Relaxed structures from a DFT study of Cu on Ga's site at the Ga core of the Frank partial of vacancy type in GaAs (F-43m)

They can include metastable forms and reference structures, such as a clean host or a free molecule. Learned potentials proposed many of the starting structures, and made any amorphous part.

The defect in the dipole's cell (As308CuGa307, charge +1), relaxed in r2SCAN:
616
Lattice="21.3215 -21.2769 -1.8854 20.0624 21.2769 1.9412 0 0 16.0337" pbc="T T T"
As 23.972 -11.872 0.05
Ga 26.291 -11.03 0.027
As 26.295 -8.564 0.032
Ga 28.538 -7.561 0.003
As 33.058 -7.417 0.031
Ga 7.865 -6.645 0.044
As 28.474 -5.117 0.02
Ga 24.004 -4.55 0.041
As 7.915 -4.175 0.032
Ga 30.515 -3.745 0.034
As 35.279 -3.719 0.048
Ga 10.277 -3.621 -0.031
Ga 3.356 -2.959 0.03
As 24.131 -2.119 0.038
Ga 26.402 -1.232 0.018
As 3.502 -0.474 0.042
As 37.726 -0.355 0.048
As 19.112 -18.344 0.091
Ga 21.498 -17.582 0.093
As 21.586 -15.118 0.073
Ga 23.943 -14.337 0.059
Ga 16.944 -14.111 0.077
As 16.997 -11.644 0.071
Ga 19.344 -10.956 0.066
Ga 12.43 -10.412 0.078
As 19.374 -8.505 0.064
As 12.443 -7.955 0.091
Ga 21.697 -7.76 0.053
Ga 14.812 -7.395 0.061
Ga 35.275 -6.241 0.05
As 21.703 -5.314 0.054
As 14.844 -4.962 0.063
Ga 17.19 -4.329 0.068
Ga 37.644 -2.849 0.054
As 17.245 -1.909 0.09
Cu 29.109 -1.582 0.058
Ga 19.562 -1.175 0.069
Ga 12.702 -0.597 0.095
Ga 14.957 2.123 0.217
As 12.604 1.735 0.867
Ga 9.47 7.579 1.786
As 7.361 6.188 1.938
As 14.091 7.667 1.924
As 9.531 10.043 1.875
As 16.308 11.031 1.949
Ga 11.677 11.359 1.911
Ga 27.459 -14.288 2.033
As 27.471 -11.783 2.039
Ga 29.678 -10.61 2.008
As 29.744 -8.135 2.026
Ga 25.139 -7.784 2.042
Ga 31.85 -6.734 2.017
As 31.851 -4.163 2.025
As 4.507 -3.84 2.032
Ga 6.895 -3.17 2.034
Ga 34.069 -2.883 2.041
Ga 23.007 -1.256 2.042
As 7.176 -0.655 2.024
As 34.085 -0.289 2.041
Ga 4.817 0.315 2.021
Ga 31.855 0.953 1.968
As 22.999 1.172 2.041
Ga 25.313 1.938 2.024
As 4.972 2.818 2.01
As 32.155 3.446 2.013
Ga 7.378 3.607 2.018
Ga 34.538 4.013 2.023
As 25.313 4.348 2.021
As 18.539 4.524 2.044
Ga 27.668 4.894 2.011
Ga 20.829 5.301 2.026
As 34.649 6.504 2.014
As 27.731 7.335 2.001
As 20.848 7.74 1.992
Ga 30.107 7.852 2.007
Ga 23.163 8.475 1.996
Ga 16.339 8.59 1.962
As 30.123 10.312 2
As 23.189 10.919 1.982
Ga 25.53 11.595 1.988
Ga 18.615 11.867 1.964
As 25.563 14.044 1.978
As 18.639 14.322 1.954
Ga 20.979 15.103 1.966
As 21.047 17.562 1.958
As 22.685 -18.409 2.102
Ga 17.942 -17.495 2.094
As 25.12 -15.148 2.067
As 18.063 -15.017 2.081
Ga 20.424 -14.284 2.078
As 20.475 -11.821 2.069
As 13.545 -11.345 2.072
Ga 22.811 -11.054 2.056
Ga 15.898 -10.723 2.075
As 22.831 -8.598 2.055
As 15.919 -8.271 2.076
As 8.958 -7.573 2.055
Ga 18.267 -7.627 2.069
Ga 11.308 -6.968 2.065
As 25.119 -5.339 2.05
As 18.29 -5.189 2.073
As 11.323 -4.483 2.071
Ga 20.605 -4.457 2.061
Ga 27.362 -4.406 2.063
Ga 13.732 -4.116 2.068
As 20.695 -2.021 2.059
As 27.708 -2.002 2.07
As 13.705 -1.72 2.076
Ga 16.082 -1.074 2.082
Ga 38.962 0.453 2.051
As 16.258 1.319 2.093
Ga 18.526 2.094 2.062
Ga 13.993 5.272 2.128
As 11.569 4.754 2.539
As 12.747 1.502 3.386
As 10.849 6.894 3.661
Ga 12.894 8.295 3.904
As 12.887 10.732 3.919
Ga 15.132 11.782 3.95
As 15.147 14.259 3.94
As 17.506 17.599 3.947
As 19.978 20.874 3.949
Ga 26.273 -11.044 4.047
As 26.278 -8.586 4.049
As 12.446 -7.942 4.046
Ga 28.507 -7.584 4.038
As 33.056 -7.42 4.019
Ga 35.273 -6.245 4.049
As 28.502 -5.19 4.045
As 35.277 -3.724 4.041
Ga 3.357 -2.964 4.029
Ga 29.514 -1.685 3.963
As 3.508 -0.479 4
Ga 1.17 0.394 3.996
As 30.542 0.491 4.015
Ga 35.375 0.515 4.036
As 26.404 1.144 4.046
Ga 21.869 2.013 4.046
Ga 15.042 2.118 4.029
As 8.557 2.613 4.046
As 35.623 3.044 4.032
Ga 3.752 3.65 3.995
As 21.92 4.448 4.036
Ga 31.13 4.458 4.029
Ga 24.23 5.184 4.039
Ga 17.434 5.35 4.046
As 31.212 6.922 4.016
Ga 33.576 7.47 4.02
As 24.275 7.614 4
As 17.44 7.783 3.987
Ga 26.618 8.259 3.984
Ga 19.738 8.586 3.998
As 26.644 10.697 3.985
As 19.75 11.033 3.975
Ga 29.018 11.243 4
Ga 22.078 11.794 3.983
As 22.121 14.25 3.972
Ga 24.475 14.963 3.983
Ga 17.469 15.131 3.955
Ga 19.876 18.398 3.957
As 19.112 -18.347 4.101
Ga 21.498 -17.587 4.106
As 21.582 -15.124 4.085
Ga 23.937 -14.346 4.075
Ga 16.945 -14.114 4.083
As 23.96 -11.882 4.064
As 16.999 -11.647 4.076
Ga 19.345 -10.957 4.074
Ga 12.437 -10.398 4.061
As 19.375 -8.506 4.072
Ga 21.698 -7.762 4.062
Ga 14.812 -7.374 4.085
Ga 7.858 -6.642 4.06
As 21.7 -5.317 4.065
As 14.835 -4.936 4.095
Ga 23.999 -4.549 4.059
Ga 17.187 -4.325 4.078
As 7.9 -4.168 4.064
Ga 30.543 -3.853 4.065
Ga 37.642 -2.848 4.06
As 24.094 -2.116 4.06
As 17.246 -1.905 4.066
Ga 19.563 -1.168 4.054
Ga 26.358 -1.236 4.058
Ga 12.707 -0.785 4.134
As 37.722 -0.354 4.053
Ga 8.249 0.11 4.148
As 19.566 1.263 4.091
As 28.739 4.108 4.051
As 15.17 4.513 4.088
Ga 10.267 -3.645 4.177
Ga 11.03 3.095 4.252
As 10.353 -1.226 4.815
Ga 28.625 1.813 4.797
Ga 9.555 7.336 5.783
As 9.595 9.893 5.826
As 7.349 6.15 5.899
As 13.992 7.538 5.938
Ga 11.673 11.344 5.911
Ga 27.494 -14.313 6.047
As 27.489 -11.806 6.037
Ga 29.715 -10.667 5.957
As 29.776 -8.189 6.006
Ga 31.887 -6.769 6.037
Ga 27.402 -4.38 6.05
As 4.471 -3.857 6.042
As 34.134 -0.335 6.044
Ga 4.67 0.336 6.03
Ga 31.933 0.857 6.023
Ga 25.229 1.908 6.04
As 4.956 2.819 5.999
As 32.157 3.399 6.027
Ga 7.378 3.599 6.017
Ga 34.529 4.013 6.034
As 25.345 4.337 6.03
Ga 27.677 5.052 6.031
Ga 20.814 5.29 6.041
As 34.65 6.502 6.026
As 27.713 7.45 6.014
As 20.86 7.732 5.999
Ga 30.112 7.872 6.014
Ga 16.251 8.522 5.98
Ga 23.173 8.475 6.003
As 30.132 10.327 6.007
As 23.19 10.917 5.989
As 16.282 10.985 5.96
Ga 25.536 11.575 5.996
Ga 18.593 11.844 5.974
As 25.563 14.03 5.99
As 18.628 14.306 5.962
Ga 20.971 15.094 5.972
As 21.046 17.556 5.962
As 22.696 -18.409 6.114
Ga 17.94 -17.495 6.101
As 25.138 -15.151 6.075
As 18.061 -15.015 6.09
Ga 20.421 -14.282 6.086
As 20.475 -11.818 6.078
As 13.535 -11.323 6.078
Ga 22.81 -11.048 6.068
Ga 15.897 -10.736 6.08
As 22.835 -8.59 6.066
As 15.919 -8.29 6.078
Ga 25.143 -7.767 6.054
As 8.972 -7.58 6.062
Ga 18.264 -7.632 6.077
Ga 11.357 -7.096 6.078
As 25.146 -5.318 6.056
As 18.283 -5.196 6.08
As 11.409 -4.668 6.084
Ga 20.597 -4.463 6.069
As 31.891 -4.256 6.051
Ga 13.743 -4.011 6.101
Ga 6.836 -3.171 6.065
Ga 34.079 -2.939 6.052
As 20.653 -2.029 6.07
As 27.74 -1.955 6.053
As 13.856 -1.566 6.141
Ga 22.964 -1.261 6.058
Ga 16.205 -1.03 6.087
As 6.927 -0.64 6.084
Ga 38.97 0.45 6.059
As 22.947 1.165 6.052
As 16.057 1.374 6.135
Ga 18.392 2.11 6.08
As 18.511 4.536 6.07
Ga 13.898 5.087 6.074
As 12.109 3.444 6.386
As 10.384 -1.191 7.343
Ga 28.62 1.817 7.271
As 10.704 6.876 7.84
Ga 12.824 8.222 7.93
As 12.864 10.689 7.924
As 15.137 14.252 7.945
Ga 26.287 -11.044 8.044
As 26.289 -8.587 8.049
Ga 28.535 -7.617 8.023
As 33.07 -7.445 8.046
As 28.511 -5.21 8.038
As 7.915 -4.176 8.049
Ga 10.277 -3.621 7.986
Ga 3.355 -2.96 8.047
Ga 26.358 -1.232 8.039
Ga 8.335 0.206 7.964
Ga 1.169 0.395 8.034
As 30.541 0.487 8.03
As 26.403 1.149 8.035
As 8.589 2.823 8.045
As 35.622 3.04 8.037
Ga 3.772 3.649 8.005
As 28.739 4.111 8.017
As 21.925 4.448 8.042
Ga 31.13 4.466 8.017
Ga 24.232 5.186 8.018
As 31.212 6.927 8.018
Ga 33.573 7.486 8.024
As 24.273 7.616 8.014
As 17.447 7.783 7.982
Ga 26.615 8.263 8.037
Ga 19.744 8.582 7.993
As 26.641 10.697 8.015
As 19.749 11.029 7.981
Ga 29.013 11.239 8.011
Ga 15.108 11.767 7.953
Ga 22.075 11.788 7.99
As 22.111 14.242 7.981
Ga 24.462 14.95 7.989
Ga 17.462 15.129 7.96
As 17.506 17.599 7.953
Ga 19.881 18.4 7.964
As 20.003 20.877 7.956
As 19.111 -18.346 8.106
Ga 21.497 -17.584 8.109
As 21.585 -15.121 8.089
Ga 23.941 -14.342 8.076
Ga 16.947 -14.109 8.094
As 23.968 -11.879 8.067
As 16.999 -11.642 8.088
Ga 19.345 -10.955 8.082
Ga 12.431 -10.412 8.095
As 19.374 -8.504 8.081
As 12.443 -7.955 8.107
Ga 21.697 -7.759 8.07
Ga 14.812 -7.395 8.077
Ga 7.865 -6.646 8.061
Ga 35.277 -6.255 8.066
As 21.703 -5.314 8.071
As 14.841 -4.962 8.079
Ga 24.004 -4.546 8.058
Ga 17.187 -4.329 8.085
Ga 30.55 -3.872 8.052
As 35.285 -3.732 8.064
Ga 37.645 -2.851 8.07
As 24.093 -2.113 8.056
As 17.239 -1.909 8.107
Ga 29.523 -1.698 8.056
Ga 19.553 -1.172 8.085
Ga 12.703 -0.596 8.112
As 3.503 -0.475 8.059
As 37.719 -0.356 8.063
Ga 35.369 0.511 8.057
As 19.57 1.258 8.055
Ga 21.869 2.014 8.058
As 15.111 4.531 8.119
Ga 17.39 5.352 8.08
Ga 14.957 2.125 8.235
Ga 10.728 4.366 8.161
As 12.604 1.736 8.886
Ga 9.471 7.571 9.803
As 14.084 7.676 9.94
As 9.533 10.03 9.892
Ga 11.681 11.343 9.927
Ga 29.685 -10.623 10.029
As 29.764 -8.161 10.043
Ga 27.404 -4.386 10.036
As 31.894 -4.265 10.049
As 4.507 -3.84 10.049
As 27.721 -1.957 10.042
As 7.177 -0.655 10.04
Ga 4.817 0.314 10.037
Ga 31.883 0.977 10.038
As 4.972 2.816 10.027
As 32.16 3.463 10.038
Ga 7.378 3.605 10.034
Ga 34.544 4.022 10.039
As 25.306 4.353 10.042
Ga 27.656 4.908 10.047
Ga 20.83 5.301 10.045
As 7.361 6.183 9.955
As 34.652 6.51 10.029
As 27.729 7.345 10.027
As 20.847 7.74 10.011
Ga 30.108 7.85 10.026
Ga 23.164 8.475 10.015
Ga 16.336 8.591 9.979
As 30.124 10.311 10.017
As 23.189 10.919 10
As 16.302 11.033 9.965
Ga 25.531 11.592 10.01
Ga 18.611 11.867 9.98
As 25.564 14.042 9.997
As 18.634 14.322 9.97
Ga 20.976 15.101 9.982
As 21.046 17.561 9.975
As 22.684 -18.41 10.118
Ga 17.943 -17.495 10.109
As 25.12 -15.15 10.083
As 18.064 -15.016 10.098
Ga 20.425 -14.283 10.095
Ga 27.46 -14.292 10.05
As 20.478 -11.819 10.085
As 27.474 -11.79 10.055
As 13.544 -11.346 10.089
Ga 22.814 -11.051 10.073
Ga 15.898 -10.725 10.092
As 22.837 -8.593 10.07
As 15.917 -8.273 10.092
Ga 25.146 -7.772 10.053
As 8.958 -7.574 10.072
Ga 18.266 -7.628 10.085
Ga 11.308 -6.969 10.082
Ga 31.89 -6.774 10.053
As 25.147 -5.322 10.057
As 18.287 -5.19 10.089
As 11.323 -4.484 10.088
Ga 20.601 -4.457 10.075
Ga 13.731 -4.116 10.086
Ga 6.895 -3.17 10.051
Ga 34.065 -2.925 10.06
As 20.68 -2.021 10.077
As 13.705 -1.72 10.094
Ga 22.985 -1.251 10.061
Ga 16.082 -1.073 10.101
As 34.08 -0.306 10.053
Ga 38.962 0.452 10.064
As 22.995 1.176 10.063
As 16.257 1.32 10.112
Ga 25.308 1.945 10.056
Ga 18.527 2.094 10.081
As 18.539 4.524 10.062
Ga 13.991 5.279 10.143
As 11.569 4.753 10.555
As 12.746 1.501 11.404
As 10.848 6.893 11.681
Ga 12.891 8.297 11.927
As 12.882 10.735 11.948
Ga 28.507 -7.585 12.03
As 28.501 -5.192 12.044
Ga 30.547 -3.861 12.032
Ga 3.356 -2.963 12.045
As 3.507 -0.479 12.017
Ga 1.169 0.394 12.011
Ga 35.381 0.516 12.043
Ga 15.041 2.12 12.045
As 35.624 3.045 12.046
Ga 3.752 3.648 12.012
As 31.212 6.919 12.036
Ga 33.576 7.468 12.038
As 24.275 7.615 12.02
As 17.437 7.784 12.003
Ga 26.622 8.25 12.017
Ga 19.736 8.586 12.015
As 26.645 10.69 12.009
As 19.748 11.034 11.991
Ga 29.018 11.241 12.018
Ga 15.129 11.78 11.97
Ga 22.076 11.794 12
As 15.143 14.257 11.963
As 22.12 14.25 11.989
Ga 24.474 14.964 12
Ga 17.466 15.13 11.973
As 17.504 17.598 11.965
Ga 19.874 18.397 11.974
As 19.978 20.873 11.963
As 19.112 -18.346 12.118
Ga 21.498 -17.587 12.123
As 21.582 -15.124 12.102
Ga 23.938 -14.346 12.091
Ga 16.944 -14.117 12.1
As 23.96 -11.882 12.08
As 16.998 -11.65 12.093
Ga 19.345 -10.958 12.09
Ga 26.273 -11.045 12.058
Ga 12.436 -10.403 12.078
As 26.277 -8.586 12.06
As 19.374 -8.507 12.087
As 12.444 -7.945 12.063
Ga 21.697 -7.763 12.075
Ga 14.811 -7.377 12.102
As 33.057 -7.425 12.078
Ga 7.858 -6.642 12.076
Ga 35.274 -6.248 12.077
As 21.7 -5.318 12.076
As 14.834 -4.938 12.112
Ga 23.998 -4.549 12.056
Ga 17.186 -4.327 12.095
As 7.9 -4.168 12.081
As 35.279 -3.727 12.069
Ga 37.643 -2.849 12.079
As 24.091 -2.117 12.062
As 17.245 -1.907 12.086
Ga 29.519 -1.693 12.082
Ga 19.562 -1.169 12.077
Ga 26.356 -1.243 12.061
As 37.725 -0.355 12.065
As 30.562 0.476 12.051
As 26.416 1.14 12.066
As 19.566 1.262 12.111
Ga 21.869 2.012 12.07
As 8.557 2.613 12.063
As 28.744 4.086 12.07
As 21.919 4.447 12.057
As 15.168 4.516 12.104
Ga 31.132 4.455 12.063
Ga 24.229 5.185 12.062
Ga 17.433 5.351 12.064
Ga 10.267 -3.646 12.194
Ga 12.707 -0.785 12.153
Ga 8.249 0.11 12.165
Ga 11.029 3.095 12.269
As 10.353 -1.227 12.832
Ga 28.644 1.79 12.836
Ga 9.555 7.337 13.806
As 7.349 6.15 13.918
As 9.595 9.893 13.854
Ga 29.708 -10.654 13.978
As 29.759 -8.164 14.022
Ga 27.362 -4.391 14.02
As 27.738 -1.99 14.016
Ga 4.669 0.336 14.047
As 4.955 2.82 14.016
Ga 7.378 3.6 14.035
As 25.347 4.331 14.049
As 34.648 6.496 14.043
As 27.72 7.414 14.042
As 13.991 7.538 13.958
As 20.858 7.732 14.016
Ga 30.111 7.867 14.033
Ga 16.25 8.522 13.998
Ga 23.172 8.476 14.021
As 30.129 10.324 14.025
As 23.19 10.917 14.007
As 16.281 10.985 13.979
Ga 11.674 11.341 13.953
Ga 25.535 11.576 14.014
Ga 18.592 11.844 13.992
As 25.562 14.031 14.007
As 18.627 14.306 13.98
Ga 20.97 15.094 13.989
As 21.045 17.556 13.979
As 22.696 -18.408 14.131
Ga 17.941 -17.494 14.119
As 25.139 -15.149 14.092
As 18.06 -15.015 14.107
Ga 20.42 -14.283 14.103
Ga 27.494 -14.309 14.065
As 20.473 -11.82 14.095
As 27.487 -11.799 14.053
As 13.533 -11.327 14.096
Ga 22.807 -11.051 14.084
Ga 15.896 -10.739 14.097
As 22.83 -8.595 14.081
As 15.919 -8.292 14.095
Ga 25.136 -7.778 14.063
As 8.972 -7.58 14.078
Ga 18.265 -7.634 14.093
Ga 11.357 -7.098 14.095
Ga 31.852 -6.735 14.073
As 25.121 -5.333 14.063
As 18.285 -5.197 14.096
As 11.409 -4.669 14.102
Ga 20.6 -4.464 14.083
As 31.851 -4.165 14.077
Ga 13.744 -4.013 14.119
As 4.47 -3.854 14.058
Ga 6.836 -3.17 14.081
Ga 34.084 -2.907 14.072
As 20.665 -2.03 14.088
Ga 22.983 -1.268 14.076
Ga 16.205 -1.031 14.106
As 6.927 -0.639 14.101
As 34.16 -0.323 14.056
Ga 38.971 0.451 14.074
Ga 31.941 0.83 14.074
As 22.957 1.159 14.071
Ga 25.241 1.902 14.057
Ga 18.391 2.109 14.098
As 32.156 3.384 14.054
Ga 34.527 4.005 14.051
As 18.509 4.536 14.088
Ga 27.693 5.004 14.068
Ga 13.897 5.088 14.092
Ga 20.812 5.29 14.06
As 13.856 -1.568 14.16
As 16.056 1.373 14.151
As 12.106 3.447 14.404
Ga 28.717 1.686 15.319
As 10.383 -1.191 15.361
As 10.704 6.876 15.861
Ga 8.335 0.205 15.981
As 30.605 0.21 16.032
As 26.428 1.145 16.044
Ga 3.772 3.65 16.022
As 28.762 4.026 16.044
Ga 31.136 4.462 16.036
Ga 24.233 5.182 16.035
As 31.208 6.923 16.035
Ga 33.572 7.48 16.042
As 24.273 7.614 16.031
As 17.448 7.782 15.999
Ga 12.826 8.217 15.955
Ga 19.744 8.583 16.009
As 12.87 10.684 15.955
As 26.641 10.693 16.029
As 19.75 11.03 15.997
Ga 29.012 11.239 16.028
Ga 15.111 11.767 15.975
Ga 22.075 11.789 16.007
As 22.112 14.244 15.997
As 15.14 14.253 15.97
Ga 24.461 14.953 16.004
Ga 17.465 15.129 15.98
As 17.507 17.6 15.972
Ga 19.882 18.401 15.981
As 20.003 20.878 15.972
Ga 1.167 0.396 16.052
Ga 35.38 0.513 16.077
As 19.572 1.257 16.07
Ga 21.872 2.01 16.072
As 8.588 2.823 16.063
As 35.625 3.04 16.056
As 21.926 4.445 16.058
As 15.111 4.528 16.136
Ga 17.389 5.352 16.097
Ga 26.618 8.257 16.05
Ga 10.727 4.367 16.18
